Computed values

- hydroxylated anatase TiO2(001), with 4.7 terminal OH per nm², recoil ejection of O from the surface, kick along the outward normal to the O atom, which has 2 O-Ti bonds to the surface and lies 1.62 Å below the highest atom, 1.28 nm² cell at 0 K, one trajectory after a recoil of 10.4 eV: r²SCAN molecular dynamics greatest force pulling the O back 6.21 eV/Å, rise of the O at the greatest force 0.89 Å, angle of its flight from the normal (as the O comes clear) 11 degrees, kinetic energy of its lateral motion (as the O comes clear) 0.02 eV, kinetic energy of the slab (as the O comes clear) 0.58 eV, largest displacement in the slab (as the O comes clear) 0.44 Å